[DFT-r2SCAN] Σ73 (830)[001] symmetric tilt grain boundary in fcc Ir: radius of the largest interstitial hole, to the nearest nucleus = 2.23 Å
[DFT-r2SCAN] the Σ65 (11 3 0)[001] symmetric tilt grain boundary in bcc Mo: radius of the largest interstitial hole, to the nearest nucleus = 2.25 Å
[DFT-r2SCAN] Σ21 (111) twist grain boundary in fcc Cu: radius of the largest interstitial hole, to the nearest nucleus = 1.79 Å